crystal & symmetry & system & method & D(E) averaged from about 0.2 eV below to about 0.2 eV above E$_{F}$ [states/eV per atom] \\
\hline
PdRhSc$_{2}$(110) surface & P4/mmm, No. 123 & 9.0 Å film & r²SCAN & 0.658 \\
Nb4InC2Se & P-6m2 & (11-20) surface, 6.5 Å film & r²SCAN & 0.615 \\